Simulation summary

Formula	Symmetry	Case	Method	Calculated VBM–CBM gap [eV]	experiment
P$_{2}$Si	Pa-3	at the lattice parameters of GeP$_{2}$	HSE06 hybrid DFT	0.0	unstrained P2Si (phase not stated): band gap 2.0 eV